Calculated properties

At the r²SCAN+SOC level, tetragonal HfTiZnGa(100) (#119) (film thickness 4.1 Å) shows a surface energy of 1.78 J/m².
According to HSE06, a neutral In vacancy (site 6 of 6) in In3NPSb (Cm) (36-atom cell) has a density of states within about 0.4 eV of the Fermi level of 0.173 states/eV per atom.
At the vdW-DF-C09 level, rhombohedral ordered LaP0.5As0.5(11-20) (#166) (film thickness 8.5 Å) shows an electron affinity of 3.08 eV.
At the PBEsol level, a neutral Pd-on-Zn antisite (4-fold site) in Sr2Pd2Zn3 (C2/m) (28-atom cell, from the pure elements) shows a formation energy of -0.01 eV.